Simulation summary

Sr₂SiS₄ [P2₁, monoclinic], temperature: 300 by r2SCAN meta-GGA → lattice thermal conductivity in its best direction at 300 K by the Boltzmann equation in r2SCAN 0.97 W/(m K), mean lattice thermal conductivity with one isotope of each element at 300 K by the Boltzmann equation in r2SCAN 0.87 W/(m K), share of the heat-carrying phonons' scattering that is by four-phonon collisions at 300 K by the Boltzmann equation in r2SCAN 16.0 %, free path beyond which half of the heat is carried at 300 K by the Boltzmann equation in r2SCAN 15.2 nm, lattice thermal conductivity along a at 300 K by the Boltzmann equation in r2SCAN 0.81 W/(m K), lattice thermal conductivity along b at 300 K by the Boltzmann equation in r2SCAN 0.88 W/(m K)